formula	symmetry	functional	remark	energy of mixing from TiPd3 and TiCu3 in the Pm-3m structure [meV/atom]
TiCu2Pd	P4/mmm	HSE06	doubtful: the cell and its end members may not have kept one structure	-46.47